Simulation summary

| compound | symmetry | system | method | remark | electron work function [eV] |
|---|---|---|---|---|---|
| orthorhombic ordered Ni$_{2}$Ge$_{0.5}$Si$_{0.5}$ | Pmn2$_{1}$ | (100) slab, 5.6 Å film | DFT-PBEsol | - | 4.9 |
| hexagonal SnCo$_{3}$Ta$_{2}$ | P6$_{3}$/mmc | (10$\bar{1}$0) slab, 12.9 Å film | DFT-r2SCAN | - | 4.5 |
| AlPt$_{2}$ | - | (100)-oriented film, about 11 Å thick | DFT-HSE06 | - | 4.6 |
| tetragonal Ga$_{2}$Mg | I4/mmm | (110) slab, 10.7 Å film | DFT-PBEsol | - | 3.8 |
| monoclinic Ag$_{2}$Au$_{5}$ | C2/c | (100) slab, 12.8 Å film | HISS | - | 4.8 |
| cubic CrMo | Pm$\bar{3}$m | (110) slab, 12.7 Å film | DFT-r2SCAN | - | 4.7 |
| SnMgP | - | (10$\bar{1}$1)-oriented film, about 8 Å thick (on the ordered crystal's own axes) | SCAN+rVV10 | - | 4.3 |
| Rh$_{7}$V$_{3}$ | - | (100)-oriented film, about 13 Å thick ({110} on the underlying cubic axes), with Au for the outermost Rh | BEEF-vdW | - | 4.5 |
| MnFe2Ga | Immm | (010) surface, 4.0 Å film | DFT (LDA) | - | 4.8 |
| CoIr$_{3}$Ru | - | (001)-oriented film, about 10 Å thick (on the ordered crystal's own axes), with Ni for the outermost Ir | HSEsol | doubtful | 4.6 |
| trigonal RuCrMo$_{2}$N$_{4}$ | P$\bar{3}$m1 | (10$\bar{1}$0) slab, 4.9 Å film | DFT-r2SCAN | - | 4.8 |
| IrRu$_{3}$Hf$_{4}$ | - | (100)-oriented film, about 11 Å thick ({110} on the underlying cubic axes), with Pt for the outermost Ru | DFT-PBEsol | - | 4.1 |
| Ti3Ir | Fm-3m | (110) surface, 8.8 Å film | DFT-PBEsol | - | 4.3 |
| rhombohedral Mo$_{6}$Ta | R$\bar{3}$ | (11$\bar{2}$0) slab, 11.8 Å film | r2SCAN+SOC | - | 4.2 |
| ScSnO2 | R-3m | (11-20) surface, 4.8 Å film | MS1 | doubtful | 3.9 |
| orthorhombic InAu | Cmcm | (001) slab, 12.8 Å film | DFT-r2SCAN | - | 4.4 |